First-principles data

Calculations on PdSeS [#156] with RPA@r²SCAN yield an energy of mixing from PdSe2 and PdS2 in the P-3m1 structure of 2.973 meV/atom.